According to r²SCAN, H₁₂K₂Pd₃Pu in R3̄m, no. 166 has a states at Fermi level with spin-orbit coupling of 0.18 per eV per atom.